DFT results

Q: What does BEEF-vdW on rev-vdW-DF2 geometries give for an ordered monolayer of the phosphonic acid C6H7O3P (R-PO(OH)2 → RPO3* + H2, R = phenyl) on bare (100)-oriented copper surface (surface density 4.51 molecules per nm², 2 in each cell) (remark: this kind of calculation missed its lab check; such changes were mostly too negative)?
A: The WF shift vs. uncoated substrate is 0.10 eV.